DFT results

4H-SiC [#186], Ru dopant on a Si site, 4H polytype, hexagonal Si site, neutral charge state, orientationally averaged; PBEsol (partly with r²SCAN force constants) + T-matrix and Boltzmann transport (remark: the same calculation in r2SCAN missed its lab check; from a small supercell, whose images affect the defect strongly); lattice contribution to the thermal conductivity at 300 K with 1 × 10¹⁷ defects per cm³ 419 W m-1 K-1; lattice component of the thermal conductivity at 300 K with 1 × 10¹⁸ defects per cm³ 386 W m-1 K-1; phonon contribution to the thermal conductivity at 300 K with 1 × 10¹⁹ defects per cm³ 300 W m-1 K-1; lattice thermal conductivity (LTC) with 1 × 10^20 defects/cm^3 at T = 300 K 163 W m-1 K-1
diamond (C), Bi substitutional, q = +1, without phonon-carrier scattering; HSE06 (partly with r²SCAN force constants) + T-matrix and Boltzmann transport (remark: the same calculation in r2SCAN missed its lab check on dopants that give free carriers; rough, as it's largely extrapolated to long waves; from a small supercell, whose images affect the defect strongly); lattice part of the thermal conductivity at 300 K with 1 × 10²¹ defects per cm³ 85.2 W m-1 K-1
α-Al₂O₃ [#167], mean over all directions; r²SCAN + Boltzmann transport (3- and 4-phonon and isotope scattering) (remark: not checked against measurements); kL (T = 300 K, boundary scattering length 20 nm) 13.3 W m-1 K-1; kL (T = 300 K, boundary scattering length 100 nm) 22.7 W m-1 K-1; kL (T = 300 K, boundary scattering length 1000 nm) 33.6 W m-1 K-1